Computed values

Q: What does rev-vdW-DF2 give for cyclo[CCCCHCH] adsorbed on Ru(10-15)?
A: The net charge of the adsorbed species by Bader analysis is -1.10 e, the ΔΦ_ads at an area of 1.35 nm² per adsorbate is -0.20 eV and the highest-frequency harmonic mode of the adsorbate is 3106 cm⁻¹.

Task: estimate the rev-vdW-DF2 result for CH2NH2 on the Ni/Si-terminated (111) surface of NiSi.
Answer: net charge of the adsorbed species by Bader analysis -0.64 e, ΔΦ_ads at an area of 1.16 nm² per adsorbate -0.89 eV and highest-frequency harmonic mode of the adsorbate 3363 cm⁻¹

Task: estimate the r2SCAN+rVV10 result for N2 on non-crystalline Al2O3 with 7.2 F per nm² (not dissociated, surface concentration 0.90E14 cm-2) (remark: one small patch, and a learned potential made the glass; the surface is metastable, as it has a lower form).
Answer: net charge of the adsorbed species by Bader partitioning 0.00 e and shift in the local vacuum level above the surface upon adsorption -0.38 eV

Q: What does r2SCAN+rVV10 give for BCl3 adsorbed on TiN(111), with a full layer of O in the places of the next N (coverage 1.08 per nm², intact) (remark: an idealized termination)?
A: The net charge of the adsorbed species by Bader partitioning is 0.01 e and the change in surface work function due to the adsorbate is 0.01 eV.

Q: What does r2SCAN+rVV10 give for SiMe3(NEt2) adsorbed on hydroxylated monoclinic HfO2(-111), with 2.3 terminal OH and 2.3 bridging OH per nm² (not dissociated, surface concentration 0.76E14 cm-2)?
A: The net charge of the adsorbed species by Bader partitioning is 0.05 e and the shift in the local vacuum level above the surface upon adsorption is -0.54 eV.

Q: What does rev-vdW-DF2 give for CHCC/t-MoSi2(112) (Si-terminated)?
A: The net charge of the adsorbed species by Bader analysis is -2.31 e, the ΔΦ_ads at an area of 1.24 nm² per adsorbate is -0.12 eV and the highest-frequency harmonic mode of the adsorbate is 3060 cm⁻¹.

Task: estimate the r2SCAN+rVV10 result for GeCl4 adsorbed on the clean Si-Co-Si-terminated CoSi2(111) surface (not dissociated, surface concentration 0.91E14 cm-2) (remark: at best metastable, as a reacted form is lower in r2SCAN+rVV10).
Answer: net charge of the adsorbed species by Bader partitioning -0.05 e and change in surface work function due to the adsorbate -0.10 eV

Task: estimate the r2SCAN+rVV10 result for MoOCl4/RuAl(110), clean surface (not dissociated, surface concentration 1.00E14 cm-2) (remark: at best metastable, as a reacted form is lower in r2SCAN+rVV10).
Answer: net charge of the adsorbed species by Bader partitioning -2.00 e and change in surface work function due to the adsorbate 0.64 eV

Task: estimate the r2SCAN+rVV10 result for NH3 adsorbed on Cu(100), with half a layer of Cl in fourfold hollows (c(2×2)) (not dissociated, surface concentration 0.99E14 cm-2).
Answer: net charge of the adsorbed species by Bader partitioning 0.01 e and change in surface work function due to the adsorbate -0.50 eV

Q: What does rev-vdW-DF2 give for CH2NH2 adsorbed on Ni(111)?
A: The net charge of the adsorbed species by Bader analysis is -0.01 e, the ΔΦ_ads at an area of 0.85 nm² per adsorbate is -1.11 eV and the highest-frequency harmonic mode of the adsorbate is 3426 cm⁻¹.

Task: estimate the r2SCAN+rVV10 result for AlCl3 adsorbed on GaN(10-10) whose surface Ga and N atoms each bind a single F and a single H, respectively (not dissociated, surface concentration 1.01E14 cm-2) (remark: at best metastable, as a reacted form is lower in r2SCAN+rVV10).
Answer: net charge of the adsorbed species by Bader partitioning 0.07 e and shift in the local vacuum level above the surface upon adsorption 0.65 eV

Task: estimate the r2SCAN+rVV10 result for GaEt3 adsorbed on bare W(110) (not dissociated, surface concentration 0.88E14 cm-2) (remark: at best metastable, as a reacted form is lower in r2SCAN+rVV10).
Answer: net charge of the adsorbed species by Bader partitioning -0.53 e and change in surface work function due to the adsorbate -0.96 eV